Computed values

orthorhombic Sb$_{2}$Se$_{3}$ [Pnma], $\mathrm{Ca_{Sb}}$ defect, 4c Wyckoff site, 6 Se neighbors, mean distance 2.95 Å / DD-RSH-CAM (remark: this method missed its lab check) / transition level above valence band (+1/-1): 0.35 eV / transition level below conduction band (+1/-1): 1.02 eV
monoclinic ZrO$_{2}$ [P2$_{1}$/c], $\mathrm{Mg_{Zr}}$ defect, total magnetization (μB): 1 for q = -1, 0 for q = -2 / hybrid DFT (HSE06) (remark: one charge is never the lowest (negative U)) / transition level above valence band (-1/-2): 1.04 eV / transition level below conduction band (-1/-2): 4.25 eV
an extra Sr atom in porous organosilicate glass (SiCOH) with two methyl groups to three Si, mean over cells' lowest sites / DD-PBE0 on r2SCAN geometries (remark: not checked against measurements; the glass is a bond-switching model) / transition level above valence band (+2/0): 6.70 eV
HfZrO4 [Pc], Sr on Hf's site next to W on Hf's site, an ordered alloy, in its lowest form at each charge / DFT (r2SCAN) (remark: its two charges lie on unlike sites or axes; not checked against measurements) / transition level above valence band (-1/-2): 3.22 eV / pressure coefficient of the transition level's height above the valence band (-1/-2): 15 meV/GPa / pressure coefficient of the transition level's depth below the conduction band (-1/-2): -1 meV/GPa
cubic Sc2O3 [Ia-3], interstitial Mo / hybrid DFT (HSE06) (remark: a lower state may be missing; less sure for a partly filled d or f shell; the host's gap may be too narrow; this method missed its lab check) / transition level above valence band (+5/+4): 1.33 eV / transition level below conduction band (+5/+4): 4.39 eV / transition level above valence band (+4/+3): 1.65 eV / transition level below conduction band (+4/+3): 4.06 eV / transition level above valence band (+1/0): 4.32 eV / transition level below conduction band (+1/0): 1.40 eV
ordered Mg$_{0.125}$Zn$_{0.875}$Se [F$\bar{4}$3m], $\mathrm{Nb_{Zn}}$ defect, alloy with ordered site occupancy, 4b crystallographic site with 4 adjacent selenium atoms, 2.47 Å away on average / r2SCAN with HSE06 band edges (remark: less sure for a partly filled d or f shell; the host's gap may be too narrow) / transition level above valence band (+2/+1): 0.55 eV / transition level below conduction band (+2/+1): 1.94 eV
alpha-Al2O3 [R-3c], interstitial Ta, net spin 2 μB at charge -1 and 1 μB at charge -2, in a metastable form at charge -2 / HISS (remark: one charge is never the lowest (negative U); the spin is unsure; this method missed its lab check) / transition level above valence band (-1/-2): 7.84 eV / transition level below conduction band (-1/-2): 1.60 eV
an extra Mn atom in fluorosilicate glass (SiOF) with 7% F, mean over cells' lowest sites / PBEsol on r2SCAN geometries (remark: not checked against measurements; the glass is a bond-switching model) / transition level above valence band (+2/0): 2.84 eV
diamond cubic Si, $\mathrm{Pt_{Si}}$–$\mathrm{Al_{Si}}$ pair, minimum-energy configuration at every charge state / hybrid DFT (HSE06) / transition level above valence band (+1/0): 0.35 eV / pressure coefficient of the transition level's height above the valence band (+1/0): -2 meV/GPa / pressure coefficient of the transition level's depth below the conduction band (+1/0): -16 meV/GPa
4H-SiC, $\mathrm{C_{i}}$–$\mathrm{Sc_{Si}}$ pair, quasi-cubic Si site, spin moment 0 μB in charge state -1 and 1 μB in charge state -2 / DD-r2SCAN / transition level above valence band (-1/-2): 2.84 eV / transition level below conduction band (-1/-2): 0.66 eV
boron interstitial embedded in the layer of an unsupported 1T-SnS$_{2}$ monolayer / r2SCAN+rVV10 + SOC (remark: depends on the cell's size; a carrier spreads over the cell; such values missed their lab check) / transition level above valence band (+1/0): 1.51 eV / transition level below conduction band (+1/0): 0.45 eV / transition level relative to the vacuum level (+1/0): -5.60 eV
InAlP2 [P-4m2], Nb on In's site / hybrid DFT (HSE06) (remark: less sure for a partly filled d or f shell) / transition level above valence band (+1/0): 0.87 eV / transition level below conduction band (+1/0): 1.40 eV
2H-MoSe$_{2}$, $\mathrm{Pd_{Mo}}$ defect / G0W0 from r2SCAN + r2SCAN+rVV10 relaxation energies (remark: less sure for a partly filled d or f shell; a doubtful quasiparticle; not converged with the cell's size; not checked against measurements) / transition level above valence band (+1/0): 0.22 eV
cubic diamond (C), $\mathrm{Li_{C}}$ defect, total magnetization (μB): 2 for q = +1, 3 for q = 0 / DFT (r2SCAN) (remark: the spin is unsure; this method missed its lab check) / transition level above valence band (+1/0): 0.53 eV / transition level below conduction band (+1/0): 3.82 eV
bixbyite In$_{2}$O$_{3}$ [Ia$\bar{3}$], $\mathrm{Rh_{In}}$ defect, In site, CN = 6 (O), d$_{avg}$ = 2.18 Å, M = 2 μB (q = +2), 1 μB (q = +1) / DD-r2SCAN (remark: the host itself traps this carrier about as well) / transition level above valence band (+2/+1): 0.84 eV / transition level below conduction band (+2/+1): 2.68 eV
MgZnO2 [Pmc21], interstitial Ru, an ordered alloy / DD-RSH-CAM (remark: a lower state may be missing; less sure for a partly filled d or f shell; a charge may not be stable; the host's gap may be too wide; this method missed its lab check) / transition level above valence band (+2/+1): 4.44 eV / transition level below conduction band (+2/+1): 1.29 eV / transition level above valence band (+1/0): 4.63 eV / transition level below conduction band (+1/0): 1.11 eV
wurtzite GaN [P6$_{3}$mc], $\mathrm{S_{N}}$–$\mathrm{F_{N}}$ pair, total magnetization (μB): 1 for q = +2, 0 for q = +1 / DFT (r2SCAN) (remark: one charge is never the lowest (negative U); the pair isn't bound at some charges; this method missed its lab check) / transition level above valence band (+2/+1): 1.03 eV / transition level below conduction band (+2/+1): 1.34 eV
monoclinic HfO2 [P21/c], Ba on Hf's site next to W on Hf's site, in its lowest form at each charge / hybrid DFT (HSE06) (remark: its two charges lie on unlike sites or axes; not checked against measurements) / transition level above valence band (0/-1): 3.43 eV / pressure coefficient of the transition level's height above the valence band (0/-1): 20 meV/GPa / pressure coefficient of the transition level's depth below the conduction band (0/-1): -20 meV/GPa
3R-MoS$_{2}$, $\mathrm{Ce_{Mo}}$ defect / hybrid DFT (HSE06) (remark: less sure for a partly filled d or f shell; not checked against measurements) / transition level above valence band (-1/-2): 0.31 eV / transition level below conduction band (-1/-2): 0.98 eV
ferroelectric TaLiO$_{3}$, $\mathrm{Pt_{Ta}}$ defect / DD-RSH-CAM (remark: spin-orbit coupling matters here, and is left out; less sure for a partly filled d or f shell; the carriers may be the host's own; a charge may not be stable) / transition level above valence band (+3/+2): 1.60 eV / transition level below conduction band (+3/+2): 4.94 eV
alpha-AlF$_{3}$, $\mathrm{Ca_{Al}}$ defect / hybrid DFT (HSE06) (remark: the carriers may be the host's own; a charge may not be stable; the host's gap may be too narrow; not checked against measurements) / transition level above valence band (+1/0): 0.79 eV / transition level below conduction band (+1/0): 9.76 eV
Al8SbAs7 [F-43m], interstitial Mn, an ordered alloy / hybrid DFT (HSE06) (remark: a lower state may be missing; less sure for a partly filled d or f shell; this method missed its lab check) / transition level above valence band (+2/+1): 1.20 eV / transition level below conduction band (+2/+1): 0.47 eV
C-type Y$_{2}$O$_{3}$, $\mathrm{Hf_{Y}}$–$\mathrm{Al_{Y}}$ pair, minimum-energy configuration at every charge state / DD-r2SCAN (remark: not checked against measurements) / transition level above valence band (+1/0): 5.79 eV / pressure coefficient of the transition level's height above the valence band (+1/0): 17 meV/GPa / pressure coefficient of the transition level's depth below the conduction band (+1/0): 12 meV/GPa
rutile TiO2 [P42/mnm], interstitial Mo / G0W0 from r2SCAN + r2SCAN relaxation energies (remark: a lower state may be missing; less sure for a partly filled d or f shell; an unsure finite-size correction; the host's gap is unsure; the guest may have taken a host atom's site; not converged with the cell's size; not checked against measurements) / transition level above valence band (+6/+4): 2.24 eV
diamond-cubic Ge [Fd-3m], In on Ge's site next to N on Ge's site, net spin 0 μB at charge 0 and 1 μB at charge -1 / hybrid DFT (HSE06) (remark: depends on the cell's size) / transition level above valence band (0/-1): 0.67 eV / transition level below conduction band (0/-1): 0.12 eV
rutile GeO$_{2}$ [P4$_{2}$/mnm], $\mathrm{Nb_{Ge}}$ defect, total magnetization (μB): 0 for q = +1, 1 for q = 0 / DD-r2SCAN / transition level above valence band (+1/0): 3.38 eV / transition level below conduction band (+1/0): 1.62 eV
ordered Ga$_{0.25}$Al$_{0.75}$P [P$\bar{4}$3m], $\mathrm{K_{Al}}$ defect, alloy with ordered site occupancies / r2SCAN with HSE06 band edges + a polaron self-interaction correction (remark: a charge may not be stable) / transition level above valence band (-1/-2): 1.61 eV / transition level below conduction band (-1/-2): 0.70 eV
α-quartz SiO$_{2}$, $\mathrm{Zr_{Si}}$–$\mathrm{S_{O}}$ pair, total magnetization (μB): 1 for q = -1, 0 for q = -2 / hybrid DFT (HSE06) (remark: it has rearranged away from the named sites) / transition level above valence band (-1/-2): 7.09 eV / transition level below conduction band (-1/-2): 0.74 eV
Ni_i in amorphous La$_{2}$Hf$_{2}$O$_{7}$, mean over the most stable site of each cell / PBEsol on r2SCAN geometries (remark: not checked against measurements; a learned potential made the glass) / transition level above valence band (+3/+2): 0.69 eV / transition level above valence band (+2/+1): 1.20 eV / transition level above valence band (+1/0): 1.83 eV / transition level above valence band (0/-1): 3.43 eV
ordered GeSe$_{0.25}$S$_{0.75}$ [P$\bar{1}$], $\mathrm{C_{Ge}}$ defect, ordered alloy, host site 2i (neighbors: 2 × S, 1 × Se, ⟨d⟩ = 2.47 Å) / DD-RSH-CAM / transition level above valence band (+2/+1): 0.34 eV / transition level below conduction band (+2/+1): 1.24 eV / transition level above valence band (+1/0): 0.77 eV / transition level below conduction band (+1/0): 0.80 eV / transition level above valence band (0/-1): 1.03 eV / transition level below conduction band (0/-1): 0.54 eV
ZrNCl (β form, freestanding monolayer) with P in place of one N atom / rev-vdW-DF2 (remark: such values missed their lab check) / transition level above valence band (+2/0): 0.70 eV / transition level below conduction band (+2/0): 1.21 eV / transition level relative to the vacuum level (+2/0): -6.18 eV
Zr on Se's site in free-standing monolayer 2H-WSe2 / hybrid DFT (HSE06) (remark: such values missed their lab check) / transition level above valence band (0/-1): 2.33 eV / transition level below conduction band (0/-1): -0.26 eV / transition level relative to the vacuum level (0/-1): -3.14 eV